DFT results

crystal, system, method, remark, bond length averaged over the stretching bonds [Å]
(110)-oriented silicon with hydrogen surface termination outside the reaction site, "band of the antisymmetric Si-H stretch of SiH2 bonded to Cl and Si (one mode per cell) at the reacting site after the step SiH2Cl2(g) → SiH2Cl* + Cl* (at two bonded surface atoms (bare Si and bare Si)), 1.3 nm² surface cell", DFT (PBEsol), the product may have lower forms, 1.497
amorphous SiO2 with 4.1 OH per nm², "band of the Si-H stretch of SiH bonded to two Cl and O (one mode per cell) at the reacting site after the step O-H* + SiHCl3 → O-SiHCl2* + HCl, 1.5 nm² cell", DFT (PBEsol), "one small patch, and a learned potential made the glass; the product may have lower forms", 1.478